[r2SCAN+rVV10] bare Al(111), N atom (bonded to 3 Al of the surface) of reacted NO (split into N (on Al) and O (on Al)), coverage 0.91 per nm² (remark: other products may be lower): shortest bond length N-Al (to the surface) = 1.82 Å, longest bond length N-Al (to the surface) = 1.83 Å, height above the adsorbate-free surface's top heavy atom = 0.9 Å